Calculated properties

1. BiAgO2 (R-3m): r2SCAN (remark: without LO-TO splitting) highest optical phonon frequency at Γ 551 1/cm
2. Hf3S4Se2 (P31m): rev-vdW-DF2 cell volume per atom 23 Å³/atom
3. ordered Mg0.4Cd0.6S0.2Se0.8 (R3m), +0.75% biaxial strain in the (0001) plane: r2SCAN strain component in the direction normal to (0001) -0.623 %
4. AlAg2Li (Fm-3m): PBEsol λep 0.282, electron mean free path (EMFP) at room temperature 19.32 nm
5. ordered Sr0.75Ca1.25As (C2), +3.38% shear strain between [010] and [001]: PBEsol minimum optical phonon frequency ω_min at the Γ point (imaginary modes negative) 34.73 1/cm
6. ordered Ta0.75Nb0.25Pd2 (C2/m): mBEEF cell volume per atom 15 Å³/atom
7. AuAgPt2Zr8 (I4/mmm), -1.6% biaxial strain in the (100) plane: PBEsol minimum optical phonon frequency ω_min at the Γ point (imaginary modes negative) 30.05 1/cm
8. BiMn2S (R-3m): HSE06 net magnetization 2.3 μ_B/atom
9. MoRb2H4Br2 (I4/mmm): LDA near-Fermi-level density of states (DOS, window half-width ≈ 0.2 eV) 0.570 states/eV per atom, spin polarization near EF 98.29 %, maximum site-projected spin moment 1.507 μ_B
10. ordered AlAs0.4Sb0.6 (R3m), on the lattice of Ga5As2Sb3: GW (G0W0@r2SCAN) calculated lowest direct band-gap energy E_dir 1.430 eV
11. Ti3TaC2 (Pm): PBEsol cell volume per atom 13 Å³/atom
12. Ag2HgZrTe4 (I-42m): PBEsol (remark: without LO-TO splitting) highest optical phonon frequency at Γ 216 1/cm
13. FeSr2O2F2 (I4/mmm), -1.2% uniaxial strain along [110]: r2SCAN near-Fermi-level density of states (DOS, window half-width ≈ 0.2 eV) 0.110 states/eV per atom, spin polarization near EF -51.51 %, maximum site-projected spin moment 3.333 μ_B, strain energy 1.278 meV per atom, σ_uniaxial (tensile > 0) -2.302 GPa
14. ordered PbS0.8Se0.2 (R-3m): r2SCAN minimum optical phonon frequency ω_min at the Γ point (imaginary modes negative) 27.36 1/cm
15. Co2CaGe2 (I4/mmm): TM near-Fermi-level density of states (DOS, window half-width ≈ 0.2 eV) 0.405 states/eV per atom
16. Ti2ZrO (Imma): r2SCAN+D3(BJ)-ATM (remark: doubtful: the cells may differ in a second way, such as a distortion that only some of them made, so their differences needn't come from the stated change) near-Fermi-level density of states (DOS, window half-width ≈ 0.4 eV) 0.551 states/eV per atom, formation energy referenced to the R-3c phases of Zr3O and Ti3O -35.46 meV per atom